First-principles data

an O vacancy with added N near the interface of amorphous Al2O3 on amorphous InGaZnO4 (1.2 Å into the amorphous Al2O3 from interface 1) was studied in r²SCAN (remark: one site in one model; shallow levels aren't counted; includes a wider rearrangement of the stack), where its lowest-formation-energy charge state with the Fermi level at the valence band edge of amorphous InGaZnO4 equals 4 e and its stable charge state at the CBM of amorphous InGaZnO4 equals -1 e.
Within RPBE//rev-vdW-DF2, O_ad on Mo(111) (remark: the same calculation in rev-vdW-DF2 missed its lab check) is found to have a formation energy referenced to gas-phase H2O and H2 of -0.82 eV.
AlN in P63mc (wurtzite structure, under a constant hydrostatic pressure of 4 GPa) was studied in PBEsol, where its unit-cell parameter a equals 3.096 Å and its lattice constant c equals 4.948 Å.
Within DD-r2SCAN, Ru at the Ga position in GaP (total magnetization (μB): 2 for q = -1, 3 for q = -2) (remark: the spin is unsure; such values missed their lab check) is found to have a photoluminescence linewidth at 0 K for recombination of a conduction-band electron with the defect in charge state -1 of 0.14 eV and an emission FWHM at 0 K for hole capture in charge state -2 of 0.15 eV.
The reaction RuO2(μ-O)2* + H2 → RuHO(OH)(μ-O)2* on amorphous Si3N4 with 4.3 NH2 and 4.3 NH per nm², carrying the product of RuO4 → RuO4* (with new covalent bonds) (1.16 nm² slab cell, gas phase at 10 Pa) was studied in transition-state theory on r2SCAN+rVV10 (remark: not checked against measurements; a spin crossing wasn't calculated; its edge-sharing tetrahedra may be unusually reactive; one patch of a glass that a learned potential made; the precursor's own reaction is doubtful; the product can fall back, so it assumes a further step that takes 1 s; the slab has a lower form; with estimated vibrations), where its log10 of the net turnover frequency in s⁻¹ at 150 °C, neglecting competing reactions equals -10.7, its log10 of the net turnover frequency in s⁻¹ at 250 °C, neglecting competing reactions equals -10.7, its log10 of the net turnover frequency in s⁻¹ at 350 °C, neglecting competing reactions equals -10.7 and its log10 of the net turnover frequency in s⁻¹ at 450 °C, neglecting competing reactions equals -10.8.
a pair of neutral Ni and Rb atoms in vacuum (pair energy minus the sum of the isolated-atom energies, lowest state found) was studied in scalar-relativistic LDA (remark: not checked against measurements), where its potential energy of interaction with the atoms 0.25 Å apart equals 10519.9 eV, its potential energy of interaction with the atoms 0.3 Å apart equals 6915.7 eV, its potential energy of interaction with the atoms 0.35 Å apart equals 4574.3 eV, its potential energy of interaction with the atoms 0.4 Å apart equals 3163.0 eV, its potential energy of interaction with the atoms 0.45 Å apart equals 2270.8 eV and its potential energy of interaction with the atoms 0.5 Å apart equals 1655.8 eV.
Within HSE06, Se on Si's site in diamond cubic Si in Fd-3m (charge +1, spin 1/2, about Td symmetry, nucleus: Si with 4 Si at 2.36 Å, 5.92 Å from the atom with the most spin, mean of 24 alike) (remark: the isotropic part lacks core polarization) is found to have an isotropic hyperfine interaction with the ²⁹Si nucleus of -2.60 MHz and a ²⁹Si dipolar hyperfine coupling T (A∥ = a_iso + 2T) of -0.09 MHz.
Interstitial F in cubic In2O3 (charge 0, spin 1/2, about C1 symmetry, nucleus: F with 2 In at 2.12 to 2.17 Å and 1 O at 2.26 Å, part of the defect, 2.26 Å from the atom with the most spin) was studied in HSE06 (remark: in a test radical the isotropic part was over 25% off the all-electron value), where its smallest-magnitude ¹⁹F HFC tensor principal component equals 0.02 MHz, its intermediate-magnitude principal value of the ¹⁹F hyperfine tensor equals 1.70 MHz, its largest-magnitude ¹⁹F HFC tensor principal component equals 456 MHz and its core contribution to the ¹⁹F Fermi-contact hyperfine coupling equals -105 MHz.
Within optB88-vdW//r2SCAN+rVV10, the reaction MoF6 → MoF5* + F* at a full inhibitor layer of bis(dimethylamino)dimethylsilane (bound by SiMe2(NMe2)2 + H* → SiC4H12N* + C2H7N; 2.1 per nm²) on amorphous SiO2 with 4.1 OH per nm² (1.45 nm² cell) (remark: not checked against measurements; one patch of a glass that a learned potential made; the slab has a lower form) is found to have a TS energy relative to separated reactants of 1.07 eV and a ΔE‡ (from the adsorbed state) of 1.89 eV.
CF2O* → CF2* + O* on Ir(111) was studied in optB88-vdW//rev-vdW-DF2 (remark: not checked against measurements), where its ΔE_rxn (species adsorbed separately) equals 0.02 eV.
initially bare Al(111), after adsorbing 4.8 S per nm² (0.83 nm² cell) was studied in r2SCAN+rVV10 (remark: from a provisional projection), where its back-bond strength as mean ICOHP before modification, Al–Al bonds that stay intact at surface Al bonding to 1 added S equals -1.97 eV and its post-modification mean ICOHP of surviving Al-Al back bonds at surface Al bonded to 1 added S equals -1.77 eV.
A pair made of Sc at the Ga position and a vacant N site in GaN (total spin moment of 0 μB in the +3 charge state and 1 μB in the +2 charge state, with a metastable structure in the +3 charge state) was studied in r²SCAN (remark: the pair isn't bound at some charges; one charge would lose its carrier to a band; such values missed their lab check), where its reorganisation energy λ for q = +3, starting at the q = +2 equilibrium geometry equals 0.53 eV, its Huang–Rhys factor in charge state +3, starting from the geometry of charge state +2 equals 23, its effective harmonic phonon energy of the q = +3 potential energy curve in the +3/+2 configuration coordinate diagram equals 18 meV, its reorganisation energy λ for q = +2, starting at the q = +3 equilibrium geometry equals 0.69 eV, its Huang–Rhys factor in charge state +2, starting from the geometry of charge state +3 equals 28 and its effective harmonic phonon energy of the q = +2 potential energy curve in the +3/+2 configuration coordinate diagram equals 21 meV.
Within ωB97M-V/SMD//B3LYP-D4 with no outer waters, the aqueous ligand exchange [BiCl(H2O)7]²⁺ + Cl⁻ → [BiCl2(H2O)6]⁺ + H2O (remark: this method missed its lab check; the method's mean absolute error on like measurements is 8.1 log units) is found to have a base-10 logarithm of the binding constant K at 25 °C of 8.8 and a standard molar Gibbs energy of reaction at 25 °C of -50.4 kJ/mol.
Within B2GP-PLYP-D3(BJ)//ωB97X-D3(BJ), the gas-phase dissociation MgH(NHMe) → MgH + NHMe (remark: not checked against measurements) is found to have a 0 K bond dissociation energy of 3.19 eV.
Within optB88-vdW//rev-vdW-DF2, the formation of Pt(s) and 4 PF3(g) from Pt(PF3)4(g) (remark: this method missed its lab check, putting depositions too far uphill) is found to have a ΔE_rxn (electronic) of 1.62 eV, a free energy change of the reaction at 200 °C, 1 bar of each gas of -0.92 eV, a free energy change of the reaction at 300 °C, 1 bar of each gas of -1.39 eV and a free energy change of the reaction at 400 °C, 1 bar of each gas of -1.86 eV.
Interstitial B in monoclinic HfO2 in P21/c, #14 (charge -1, atom: B with 1 O at 1.41 Å and 3 Hf at 2.31 to 2.42 Å, part of the defect) was studied in PBEsol ΔSCF on r2SCAN geometries (remark: such values missed their lab check, which had only other elements), where its B 1s core-level binding energy shift relative to substitutional B on the Hf site in charge state -1 equals -3.75 eV.
NH3 adsorbed on the Ni/Si-terminated NiSi(111) surface was studied in RPBE//rev-vdW-DF2 (remark: the same calculation in rev-vdW-DF2 missed its lab check), where its adsorption energy, with more negative values meaning stronger binding equals -0.72 eV.
Within rev-vdW-DF2, the reaction CH3NHC* → CH3NC* + H* on W(110) (remark: this method missed its lab check) is found to have an intrinsic activation energy of the surface step, from the adsorbed reactant of 1.10 eV.
A Si atom (bonded to 2 O at 1.62 to 1.64 Å and 2 N at 1.72 to 1.74 Å; 1.2 Å into the amorphous SiO2 from the interface) in a stack of N-incorporated SiO2 on Si(001) was studied in r2SCAN ΔSCF on HSE06 geometries (remark: atoms' shifts narrowly missed their lab check; one small model of the interface; the frozen core made Si's shifts 12% too large in test molecules; includes this model's interface dipole), where its Si 2p BE shift (reference: mean Si⁰ peak position inside the Si layer) equals 3.33 eV.
polar orthorhombic (Pca21) ZrO2 with Ga on 6.25% of the cation sites and Ta on 6.25% of the cation sites (unstressed, one Zr28Ga2Ta2O64 SQS, +P to −P along the lowest unconstrained path located, 32 f.u. switched) was studied in r2SCAN+rVV10 (remark: not checked against measurements), where its ferroelectric switching energy barrier equals 17.5 meV per formula unit.
Within HSE06, La3Pd4Ge4 in Immm, #71 (r2SCAN-optimized geometry with lattice parameters a < b < c) is found to have a ρ₀λ product along a (constant mean free path approximation) of 11.8 ×10⁻¹⁶ Ω m², a (ρ₀λ)_b, constant mean free path of 18.2 ×10⁻¹⁶ Ω m², a ρλ along the c axis at constant λ of 34.9 ×10⁻¹⁶ Ω m² and a ratio λ/⟨σ⟩ of mean free path to direction-averaged conductivity (constant λ) of 17.8 ×10⁻¹⁶ Ω m².
the gas-phase protolysis Ni(CH2CHCH2)Cp + HI → NiCpI + CH3CHCH2 was studied in ωB97X-D3(BJ), where its d(Ni–I) of the new bond in the first product equals 2.40 Å, its Mayer bond order of the new Ni-I bond in the first product equals 1.12, its Hirshfeld stockholder charge on the first product's nickel atom equals 0.20 e, its length of the newly formed H–C bond in the second product equals 1.10 Å and its MBO of the newly formed H–C bond in product 2 equals 0.96.
an isolated pair of neutral Br and Re atoms (lowest electronic state found, relative to the separate atoms) was studied in scalar-relativistic ωB97M-V (remark: not checked against measurements), where its potential energy of interaction with the atoms 0.35 Å apart equals 8954.9 eV, its potential energy of interaction with the atoms 0.4 Å apart equals 6128.4 eV, its potential energy of interaction with the atoms 0.45 Å apart equals 4324.9 eV, its potential energy of interaction with the atoms 0.5 Å apart equals 3096.0 eV, its potential energy of interaction with the atoms 0.6 Å apart equals 1618.7 eV and its potential energy of interaction with the atoms 0.7 Å apart equals 907.1 eV.
S at the F position in rutile MgF2 in P42/mnm, #136 was studied in r2SCAN with HSE06 band edges (remark: an unsure finite-size correction; the carriers may be the host's own; a charge may not be stable; the host's gap may be too narrow; this method missed its lab check), where its E(4+/3+) - E_VBM equals 0.78 eV and its E_CBM - E(4+/3+) equals 8.69 eV.
Within r2SCAN+rVV10, In-doped wurtzite Al0.75Sc0.25N with In on 12.5% of cation sites (fully relaxed, single Al30Sc12In6N48 SQS) is found to have a static dielectric constant perpendicular to c at fixed strain of 9.47 and a static k value along c at fixed strain of 12.19.
A surface Ga atom (bonded to 3 As; 0.8 Å below the surface's top heavy atom; one of 3 alike) of bare In0.5Ga0.5As(110) was studied in r2SCAN on r2SCAN+rVV10 geometries (remark: the alloy is an ordered stand-in), where its ground-state q_Bader(Ga) equals 0.64 e and its Bader charge of Ga with the core hole (hole charge included) equals 0.53 e.
Within r²SCAN, C substituting for Si at the coincidence interface of Si-terminated CoSi2(111) with Ru(0001) (substituting for Si 0.9 Å from the interface plane, one solute atom per 0.86 nm², matched at 7:13 surface cells, rotated by 5.2°, Ru strained by 2% and 2%) (remark: not checked against measurements; an idealized interface, with no sites tried inside the Ru) is found to have a segregation energy relative to a substitutional site in bulk CoSi2 (negative = favorable segregation) of -1.00 eV.
CsCl-type RhIn in Pm-3m (r2SCAN structure) was studied in PBEsol + Boltzmann transport with a constant mean free path (remark: not checked against measurements; the lattice has imaginary phonons at 295 K in one or more functionals), where its Δρ⊥/ρ0 (orbital, averaged over three axes, Bλ = 100 T·nm) equals 0.72 %, its Δρ⊥/ρ0 (orbital, averaged over three axes, Bλ = 1000 T·nm) equals 28 %, its longitudinal orbital MR (three-axis average, field × mean free path = 100 T nm) equals 0.079 % and its longitudinal orbital MR (three-axis average, field × mean free path = 1000 T nm) equals 1.9 %.
Within r²SCAN, tetragonal (P42/nmc) HfO2 with Y on 6.25% of the cation sites and Nb on 6.25% of the cation sites (stress-free, one quasi-random Hf28Y2Nb2O64 cell) (remark: not checked against measurements; the tetragonal cell is distorted, and is tetragonal only on average) is found to have a theoretical bandgap energy (counting any defect levels) of 3.76 eV.
non-resonant production of the Pb⁺/Br⁻ ion pair by electron impact on gaseous PbBr was studied in B2GP-PLYP-D3(BJ)//ωB97X-D3(BJ) (remark: not checked against measurements), where its thermochemical threshold at 0 K equals 6.59 eV.
Rh on Mg's site in MgO in Fm-3m was studied in r²SCAN, where its nearest-neighbour distance dNN of Rh (neighbour: O), charge 0 equals 2.14 Å, its distance of the Rh atom from the lattice site, charge 0 equals 0.00 Å, its nearest-neighbour distance dNN of Rh (neighbour: O), charge -1 equals 2.29 Å and its distance of the Rh atom from the lattice site, charge -1 equals 0.00 Å.
An O atom (bonded to 3 Ga; 2.90 Å from the defect) at an O vacancy (charge +2; the missing O was bonded to 2 Ga and 1 Zn; nearest metals Zn at 2.1 Å, Ga at 2.7 Å, Ga at 2.9 Å, Ga at 3.3 Å and Ga at 3.3 Å) in amorphous InGaZnO_x (In/Ga/Zn molar ratio 1/2/1) was studied in LAK on r2SCAN geometries (remark: such values missed their lab check; a learned potential made the glass; includes a lasting rearrangement of the glass), where its nuclear quadrupole coupling constant C_Q of ¹⁷O equals 4.24 MHz.